Simulation summary

At the DFT-HSE06 level, Mg2BiN (R-3m) shows a computed band gap of 0.00 eV.
At the r2SCANh level, Ti8O13 (R-3) shows a computed band gap of 0.67 eV.
According to G0W0 with spin-orbit coupling, Ba2Ca2Bi2S (I4/mmm) has a computed band gap of 0.87 eV.
According to DFT-r2SCAN, V3B4 (Immm) has a computed band gap of 0.00 eV.
According to DFT-r2SCAN, Bi2FeS4 (Pnma) has a computed band gap of 0.65 eV.
At the an optimally tuned hybrid with spin-orbit coupling level, TaBO4 (I41/amd) shows a computed band gap of 5.93 eV.
At the DFT-HSE06 level, NaHgF3 (R3c) shows a computed band gap of 3.41 eV.
According to DFT-r2SCAN, TiMo(PO4)3 (R-3) has a computed band gap of 0.21 eV.